Calculated properties

With r2SCAN+rVV10, we obtain for GaCl₃ adsorbed on the clean W(110) surface (coverage 0.88 per nm², intact) (remark: at best metastable, as a reacted form is lower in r2SCAN+rVV10) a closest bonding distance of adsorbate Cl to surface W of 2.71 Å, a closest bonding distance of adsorbate Ga to surface W of 2.62 Å and a largest-magnitude change in Ga-Cl bond length on adsorption (signed) of 0.209 Å.